First-principles data

* gaseous V(SiH3)3⁺, quartet, rearranged, cation of: tris(silyl)vanadium: ωB97X-D3(BJ) Hirshfeld charge q(V) 0.52 e, integrated spin density on the V atom (Hirshfeld partitioning) 2.83
* monoclinic hafnium(IV) oxide, Hᵢ–V_{Hf}, charge -1, at a 3-fold site of O, C1 symmetry, local vibrational mode: the 2nd highest of 3, shared by the defect's O and H: r²SCAN (remark: its lab check passed, but had no case like this; the structure may be metastable in r2SCAN; the structure changed as it relaxed) ω_harm 906 cm^-1, harmonic wavenumber with deuterium substituted for the hydrogen atom of the defect 900 cm^-1, harmonic vibrational frequency with ¹⁸O substituted for ¹⁶O at the defect O atom 898 cm^-1, harmonic LVM frequency (¹⁸O instead of ¹⁶O on one atom 1.47 Å away from the defect oxygen) 899 cm^-1
* amorphous In-Zn oxide (In:Zn = 2:1), O atom (bonded to 4 In; 3.86 Å from the defect) at an O vacancy (charge 0; the missing O was bonded to 2 In and 2 Zn; nearest metals In at 1.7 Å, Zn at 2.2 Å, In at 2.4 Å, Zn at 2.6 Å and Zn at 3.3 Å): HSE06 on r2SCAN geometries (remark: such values missed their lab check; a learned potential made the glass) ¹⁷O C_Q 3.71 MHz
* hydroxylated α-cristobalite SiO₂(101) (4.9 OH/nm², single silanols), etch step (*NH)SiF3 + H2O(g) → *NH2 + SiF3(OH)(g) (H2O breaking the last Si-N back bond), A_cell = 1.63 nm²: HSE06-D3(BJ)//r2SCAN+rVV10 (remark: not checked against measurements) E_ads of the reactant (negative if bound) -0.78 eV, ΔE (separated reactants → separated products) -0.06 eV, ΔE_r for the most favorable site identified (isolated reactants → isolated products) -0.23 eV, final-state energy relative to the separated reactants (products still adsorbed) -1.08 eV
* ion-pair production in the gas phase (e + Y(SiH₃)Cl₂ → Y(SiH₃)Cl⁺ + Cl⁻ + e): ωB97M-V//ωB97X-D3(BJ) (remark: not checked against measurements) thermochemical threshold E_th(0 K) 8.16 eV
* gaseous Ge(vinyl)2⁺, doublet, cation of: divinylgermanium: ωB97X-D3(BJ) Ge–C distance (center to ligand) 1.897 Å, carbon–germanium–carbon angle 122 deg
* gallium mononitride, Gaᵢ defect, charge +1, atom: N with 5 Ga at 2.01 to 2.10 Å, 2.1 Å from the defect: r2SCAN ΔSCF (remark: such values missed their lab check) E_B(N 1s) − E_B(N 1s, perfect crystal) 0.77 eV, N 1s BE shift due to initial-state effects, relative to the perfect lattice 1.07 eV, final-state contribution to the N 1s core-level shift relative to the perfect crystal -0.30 eV
* gaseous FeBr(CO)3⁻, triplet, anion of: bromotricarbonyliron: ωB97X-D3(BJ) Fe–Br separation 2.396 Å, Fe–C distance (center to ligand) 1.825 Å, Br–Fe–C interatomic angle 119 deg, smallest C–Fe–C valence angle 98 deg, maximum C-Fe-C angle 99 deg
* (30-35) twin GB in TaN (WC prototype): r²SCAN (remark: not checked against measurements; a lower structure may exist) specific grain boundary energy 2.2 J/m^2, V_exc per unit area 0.37 Å
* clean monoclinic WO₃(001) surface, ligand transfer O* + SOCl2 → O-SOCl* + Cl*, which hands Cl to a top W atom (originally bonded to 5 O), 1.08 nm² slab cell: ωB97M-V//r2SCAN+rVV10 (remark: not checked against measurements; other bonds change too) reaction energy from the separated reactants to the product -0.46 eV
* the reaction NHN* → N2* + H* on Mo(111): optB88-vdW//rev-vdW-DF2 (remark: not checked against measurements) reaction energy for separately adsorbed reactants and products -0.55 eV
* polar o-ZrO₂ co-doped on the cation sublattice with Sc (12.5%) and Ta (12.5%), stress-free, one SQS (Zr₂₄Sc₄Ta₄O₆₄), homogeneous switching, polar layers become spacers and spacers become polar: r2SCAN+rVV10 (remark: another path to the same state is lower) average volume per cation in the transition-state structure 35.48 Å³, theoretical E_gap (at the transition state) 4.54 eV
* AlI₂* + CuI* → AlI₃* + Cu* step on the (001) surface of θ-CuAl₂ with Al termination: RPBE//rev-vdW-DF2 (remark: the saddle is only one stage's, and another may be higher; DFT didn't follow the whole path) energy barrier measured from the isolated adsorbed reactants 0.55 eV
* elementary step SiH₃N(CH₃)₂* → SiH₂N(CH₃)₂* + H* on NiSi(111) (Ni/Si termination, CH₂CHCH₂ precoverage 1.7 nm⁻²), slab cell with a surface area of 1.16 nm²: harmonic transition-state theory on r2SCAN+rVV10//rev-vdW-DF2 (remark: the same calculation in rev-vdW-DF2 missed its lab check on clean surfaces' barriers; an adsorbed state may be short-lived; may be too fast, as any rise to the separated fragments isn't counted) log10(k_1/s⁻¹), forward step, T = 200 °C 12.9, log10(k_1/s⁻¹), forward step, T = 300 °C 13.0, log10(k_1/s⁻¹), forward step, T = 400 °C 13.1
* amorphous phase of In-Ga-Zn-O with 2:1:1 cation stoichiometry, In atom (bonded to 5 O; 2.87 Å from the defect) at an O vacancy (charge +2; the missing O was bonded to 3 In and 1 Zn; nearest metals Zn at 2.1 Å, In at 2.2 Å, In at 2.8 Å, In at 2.9 Å and Ga at 3.1 Å): r²SCAN (remark: such values missed their lab check, which had only other elements; a learned potential made the glass; includes a lasting rearrangement of the glass) ¹¹⁵In quadrupolar coupling constant C_Q 345 MHz, electric field gradient asymmetry parameter 0.54
* isolated slab of 3 cation layers cleaved from bulk brookite TiO₂ parallel to (210), indexed with a = 9.2 Å, b = 5.4 Å, c = 5.1 Å, no adsorbates: r2SCAN+rVV10 (remark: not checked against measurements) ECoN in cation layer 1 from the surface (mean of both sides) 5.1, ECoN in cation layer 2 from the surface (mean of both sides) 5.8
* gaseous Ga(O2CH)⁺, doublet, cation of: (formato)gallium: ωB97X-D3(BJ) Hirshfeld charge q(Ga) 0.94 e, Hirshfeld charge on the formato ligand 0.06 e, integrated spin density on the Ga atom (Hirshfeld partitioning) 0.75, Hirshfeld spin population on the formato ligand 0.25
* amorphous In-Zn-O with In:Zn = 1:5, Zn atom (neighbours O at 1.92, 2.05 and 2.05 Å; H at 1.66 Å; nearest metal Zn at 2.72 Å; 1.66 Å from the defect) at an O vacancy holding one H (charge -1; as H on metal; the missing O was bonded to 1 In and 3 Zn; nearest metals Zn at 1.8 Å, Zn at 2.2 Å, In at 2.3 Å, Zn at 2.5 Å and Zn at 3.1 Å): r2SCAN ΔSCF (remark: not checked against measurements; a learned potential made the glass; it may ionize in a larger cell; metals trap two of the electrons, and in HSE06 such forms are almost never as stable as charge +1; without the cell's charged background, about 0.2 eV higher per unit of positive charge) Zn 2p core-level shift (CLS) from the mean Zn binding energy in the pristine film 0.39 eV
* a-InGaZnO₄ (cooling rate 3 K/ps), O atom (bonded to 3 In; to 4 In without the defect; 3.45 Å from the defect) at interstitial H (charge -1; as a hydroxyl; nearest metals Ga at 2.3 Å, Zn at 2.5 Å, Zn at 2.6 Å, In at 3.0 Å and Zn at 3.1 Å): r²SCAN (remark: not checked against measurements; a learned potential made the glass; it may ionize in a larger cell; metals trap two of the electrons, and in HSE06 such forms are almost never as stable as charge +1; without the cell's charged background, about 0.2 eV higher per unit of positive charge; with the core hole its sign may differ) O 1s binding energy shift in the initial-state approximation, relative to the O mean in the pristine film -0.09 eV, O 1s binding energy shift in the initial-state approximation, relative to the same atom without the defect -0.87 eV
* single Mo adatom on suspended graphene containing a divacancy with its 4 edge atoms alternately replaced by N and O: RPBE on r2SCAN+rVV10 geometries (remark: not checked against measurements; leaving the opening costs more) trans-sheet penetration energy barrier measured from the as-landed position 0.19 eV
* gaseous HfEt(NMe2)3, name: tris(dimethylamido)(ethyl)hafnium: PBE0-D3(BJ)//ωB97X-D3(BJ) (remark: not checked against measurements; the ion is at best metastable) adiabatic electron affinity -0.62 eV, negative-ion vertical detachment energy 0.39 eV
* dissociation of InH₂(PH₃) into InH(PH₃) and H in the gas phase: PBE0-D3(BJ)//ωB97X-D3(BJ) (remark: not checked against measurements) energy required to break the bond at T = 0 K 1.56 eV
* a free-standing (011) film of 8 cation layers cut from polar orthorhombic (Pca21) Hf0.5Zr0.5O2, polar axis c, Hf and Zr in alternate planes, with 1 × (F⁻ added on the positive face and O replaced by F on the negative face) per 37 Å² cell: HSE06 on r2SCAN+rVV10 geometries (remark: not checked against measurements) surface energy per unit area (mean of both faces, relative to the crystal and free HF and H2O at 0 K) 0.85 J/m^2, energy with respect to the bulk monoclinic (P21/c) phase and isolated HF and H₂O molecules at 0 K 316.2 meV per cation, bulk energy difference ΔE, parent phase minus monoclinic (P21/c) phase 66.5 meV per cation, ΔE_vac (P+ surface minus P− surface) 2.20 eV
* bare W(110), tetrakis(dimethylamido)hafnium adsorbed on a full inhibitor layer of methanesulfonic acid (bound by MeSO3H → CH3SO3* + ½ H2; 6.1 per nm²), 1.48 nm² cell: optB88-vdW//r2SCAN+rVV10 (remark: not checked against measurements) molecular adsorption energy (negative if bound) -0.96 eV
* Si–Ge bond oxidation reaction between Si(GeH₃)(OH)₂-GeH₃ (cluster representation of SiGe) and the aqueous H₂O₂/NH₃ system, +3 explicit H2O, [preassociated etchant] = 1 M, stepwise oxidation: LC-ωPBE-D3(BJ)/SMD//B3LYP-D4 (remark: this method missed its lab check) Gibbs energy change ΔG for forming the prereaction complex from the separated reactants at 25 °C 16.7 kJ/mol, ΔG‡(TS1) vs. separated reactants (Si–O formation + H transfer, 25 °C) 42.7 kJ/mol, ΔG_IM relative to the sum of the isolated reactants (adduct intermediate, T = 25 °C) 30.8 kJ/mol, ΔG(TS2) vs. separated reactants (Ge–O forming, Si–Ge and O–O breaking, H transfer, 25 °C) 62.5 kJ/mol, product-complex free energy at 25 °C, referenced to the free reactants -440.4 kJ/mol
* gaseous Ir(CO)2, name: dicarbonyliridium: ωB97X-D3(BJ) E_ZPE 0.437 eV, lowest vibrational frequency in the harmonic approximation 51 cm^-1, harmonic wavenumber of the highest-frequency mode 2237 cm^-1
* Si(100)-(2×1), with one F on each dimer atom, etch step (*Si)2(*SiF)Si• + CCl4(g) → (*Si)2(*SiF)SiCl + CCl3(g) (the dangling bond taking Cl from CCl4), 1.18 nm² cell: r2SCAN+rVV10 (remark: this method missed its lab check on barriers; no saddle was found; semilocal DFT tends to lower or remove radicals' barriers; the barrier from the intact adsorbed state is unknown) activation energy from the initial state 0.00 eV, effective activation energy E_a,eff (largest uphill climb from any state to a later one, desorption included) 0.22 eV
* third transition state in the aqueous cleavage of the Si-O bond of Si(NHSiH3)2(OH)-OSiH3 (a cluster model of silicon oxynitride) by H3PO4, 3 further explicit waters, etchant at 1 mol/L, associative path; at this point: Si-O forms: B3LYP-D4/C-PCM silicon–oxygen separation along the bond to the leaving group 1.651 Å, absolute value of the imaginary frequency 59 cm^-1, Si···O distance for the bond being formed 2.958 Å, bond angle between the attacking and departing groups 166 deg
* amorphous phase of In-Ga-Zn-O with 4:2:3 cation stoichiometry, In atom (neighbours O at 2.14, 2.15, 2.18 and 2.21 Å; nearest metal In at 3.09 Å; 1.96 Å from the defect) with the most spin in its sphere at an O vacancy (charge +1; the missing O was bonded to 2 In and 1 Zn; nearest metals In at 2.0 Å, Zn at 2.1 Å, In at 2.2 Å, Ga at 3.5 Å and In at 3.5 Å): LAK on r2SCAN geometries (remark: not checked against measurements; a learned potential made the glass; it may ionize in a larger cell; the isotropic part lacks core polarization; this form is never the stable one in HSE06) ¹¹⁵In isotropic hyperfine coupling constant 3249 MHz, ¹¹⁵In A-tensor principal value (smallest by absolute value) 3187 MHz, intermediate-magnitude principal value of the ¹¹⁵In hyperfine tensor 3194 MHz, largest-magnitude principal value of the ¹¹⁵In hyperfine tensor 3366 MHz
* gaseous SiEtF3⁻, doublet, anion of: ethyltrifluorosilane: ωB97X-D3(BJ) (remark: the ion is at best metastable) minimum Hirshfeld spin population on any F atom 0.03, maximum Hirshfeld spin population ρ_s(F) 0.10
* TiN (space group Fm-3m), Pt on Ti's site at the coherent twin boundary through the cations on (111): PBEsol on r2SCAN geometries (remark: not checked against measurements; the reference site may not be converged; a lower structure may be missing) segregation energy at the site closest to the fault plane (negative = bound) -0.955 eV
* phosphorus at the commensurate interface between Cu(111) and the Ta-terminated (0001) surface of trigonal Ta₂N, A = 0.72 nm² per solute, coincidence lattice of 13:9 surface meshes, azimuthal rotation 13.9°, Ta₂N strained by -1.2% and -1.2%: GGA-PBEsol (remark: the same calculation in r2SCAN missed its lab check; an idealized interface, with no sites tried inside the Ta2N; the conductor would break within itself first) Δ(2γ_int) per solute atom in the Rice-Wang model, solute on the Ta₂N fracture surface (negative = embrittling) -1.28 eV